Computed values

Compound  Case  Method  Remark  Result
antipolar orthorhombic (Pbca) HfO2 with Al on 12.5% of the cation sites and compensating vacancies on 3.12% of the O sites, with the dopants filling adjacent cation planes in turn, normal to the polar phase's a axis  stress-free, Hf28Al4O62 cell  r2SCAN+rVV10  -  effective coordination number around Al 5.0; average bond distance of Al to its bonded neighbors 1.898 Å; effective coordination number around Hf 6.6; average bond distance of Hf to its bonded neighbors 2.124 Å; effective coordination number around O 3.3; average bond distance of O to its bonded neighbors 2.090 Å
hydroxylated monoclinic ZrO2(-111) surface (4.5 bridging OH/nm²)  surface Zr atom (bonded to 6 O, and to S of the adsorbate; 1.7 Å below the adsorbate-free surface's top heavy atom) beside reacted EtSH (split into C2H5S (on Zr) and H (on O)), coverage = 0.75/nm2  r2SCAN ΔSCF on r2SCAN+rVV10 geometries  its lab check passed, but had no case like this; other products may be lower; less sure for a transition metal in a compound  Zr 3d5/2 chemical shift referenced to the substrate's own Zr 3d5/2 line -0.21 eV; initial-state term of ΔE_B(Zr 3d5/2) relative to the substrate line -0.14 eV; ΔBE_final(Zr 3d5/2) vs. substrate peak -0.07 eV
amorphous oxide of In and Zn in the atomic ratio 1:1  O atom (bonded to 2 In and 1 Zn; 3.42 Å from the defect) at an O vacancy holding one H (charge -1; as H on metal; the missing O was bonded to 4 In; nearest metals In at 1.9 Å, In at 2.1 Å, In at 2.3 Å, In at 2.6 Å and Zn at 3.1 Å)  r2SCAN  such values missed their lab check; a learned potential made the glass; it may ionize in a larger cell; metals trap two of the electrons, and in HSE06 such forms are almost never as stable as charge +1  ¹⁷O quadrupole coupling constant (C_Q) 3.03 MHz; EFG asymmetry parameter η 0.14
perovskite cell of 8 CaTiO3 units with 4 of its titanium atoms replaced by zirconium  single quasi-random supercell, zero stress  PBEsol  not checked against measurements  energy of formation from the perovskites, 0.5 CaTiO3 + 0.5 CaZrO3 81.5 meV per formula unit